Simulation summary

r2SCAN predicts that PbBi2TiO6 [R32] (at 6 GPa) has a lattice parameter a of 5.999 Å, a c lattice constant of 14.72 Å, a volumetric mass density of 8.354 g/cm³ and an average nearest-neighbor distance ⟨dNN⟩ of 2.055 Å.
PBE gives PZT 60/40 [#160] (biaxially strained by -1.2% in the (0001) plane) (remark: doubtful) an average electron effective mass of 2.24 m_e.
r2SCAN gives Nb3 Zr5 [#6] an average DOS within approximately ±0.2 eV of the Fermi level of 1.159 states/eV per atom.
rigid-ion Morse (force field) gives GeSiO4 [Cmmm] (+2% biaxial strain in the (001) plane) a lowest Γ-point phonon frequency excluding acoustic modes (imaginary reported as negative) of 214.2 1/cm.